Computed values

Q: What does HSE06 give for a 2D form of Zr2SnHfO8 (remark: doubtful: it includes the strain energy of another functional's geometry)?
A: The mixing enthalpy ΔH_mix with respect to HfZrO4 and SnZrO4 in the same 2D structure is 13.77 meV per atom.